Computed values

r2SCAN gives ordered Mg0.5Cd0.25Zn0.25O (I-42m) (+2.4% biaxial strain in the (001) plane, other dimensions held) a static dielectric constant of 8.0.
r2SCAN gives BLiMgO3 (P-1) a static dielectric constant of 6.1.
PBEsol predicts that Cl2CuK (R-3m) has a static dielectric constant of 3.5.
r2SCAN gives zinc-blende AlP (F-43m) (+1.2% uniaxial strain along [111]) a static dielectric constant of 9.5. As measured, unstrained AlP (F-43m) has a static permittivity of 9.8 (300 K).